{"formula": "Ca35TaN12Te18(100) surface", "sg": "P1, triclinic", "xc": "r2SCAN+rVV10", "remark": "may be polar", "specific surface energy [J/m2]": 0.87}
{"formula": "Na2Ni3O5(1-10) surface", "sg": "P-1, triclinic", "xc": "r2SCAN+U+rVV10", "specific surface energy [J/m2]": 1.11}
{"formula": "NbW8(10-10) surface", "sg": "R-3, rhombohedral", "xc": "r²SCAN", "specific surface energy [J/m2]": 3.43}
{"formula": "Ti11IrB24(12-32) surface", "sg": "R-3m, rhombohedral", "xc": "r²SCAN", "specific surface energy [J/m2]": 3.01}
{"formula": "MnTeO3", "sg": "Pnma", "case": "(001) surface", "xc": "r2SCAN+U", "specific surface energy [J/m2]": 0.29}
{"formula": "KPrMo2O8(11-2) surface", "sg": "C2/c, monoclinic", "xc": "r²SCAN", "remark": "perhaps lowered by a distortion", "specific surface energy [J/m2]": 0.51}
{"formula": "Ti2GaC MAX phase", "sg": "P63/mmc", "case": "(20-21) surface", "xc": "GGA-PBEsol", "specific surface energy [J/m2]": 2.26}
{"formula": "PbMg8Be7Te16", "sg": "I-4", "case": "(114) surface", "xc": "r²SCAN", "specific surface energy [J/m2]": 0.30}
{"formula": "SrAu2Se2", "sg": "I41/amd", "case": "(103) surface", "xc": "r²SCAN", "specific surface energy [J/m2]": 0.38}
{"formula": "MgBeSe2(102) surface", "sg": "I-42d, tetragonal", "xc": "r²SCAN", "specific surface energy [J/m2]": 0.50}
{"formula": "Sc2NiIr5B2", "sg": "P4/mbm", "case": "(101) surface, no spin", "xc": "r²SCAN", "specific surface energy [J/m2]": 2.50}
{"formula": "NiZnBi(210) surface", "sg": "F-43m, cubic", "case": "spin polarisation off", "xc": "r²SCAN", "specific surface energy [J/m2]": 0.92}